crystal & case & functional & remark & result \\
\hline
CH$_2$C(CH)OH/Ni(111) & - & RPBE//rev-vdW-DF2 & the same calculation in rev-vdW-DF2 missed its lab check & formation energy (gas-phase references: CH$_4$, H$_2$O, H$_2$) 4.58 eV \\
N-for-O substitution in amorphous Ga-Zn oxide with 5 Ga to every 1 Zn & at an O site originally bonded to Ga at 1.85 Å, Ga at 1.85 Å, Ga at 1.89 Å, Fermi level at the conduction band minimum, against ½N2 and ½O2 & HSE & a learned potential made the glass; not checked against measurements, and a related check on crystals missed; a single hole may be bound too weakly; one site in one model & energy required to form the defect in charge state 0 4.75 eV \\
SiH$_2$Cl/Mo(110) & - & r²SCAN+rVV10//rev-vdW-DF2 & the same calculation in rev-vdW-DF2 missed its lab check; some starts fell apart, so it may be short-lived & formation energy (gas-phase references: SiH$_4$, HCl, H$_2$) -3.25 eV \\
COH/Co(0001) & - & optB88-vdW//rev-vdW-DF2 & the same calculation in rev-vdW-DF2 missed its lab check & formation energy (gas-phase references: CH$_4$, H$_2$O, H$_2$) 1.33 eV \\